Computed values

amorphous Ga-Zn oxide (Ga:Zn = 5:1), O atom (bonded to 3 Ga; 3.53 Å from the defect) at an O vacancy (charge 0; the missing O was bonded to 3 Ga; nearest metals Ga at 1.2 Å, Ga at 1.7 Å, Ga at 2.6 Å, Ga at 3.1 Å and Ga at 3.1 Å) by HSE06 on r²SCAN geometries (remark: such values missed their lab check; a learned potential made the glass; includes a lasting rearrangement of the glass) -> quadrupole coupling C_Q of ¹⁷O 5.60 MHz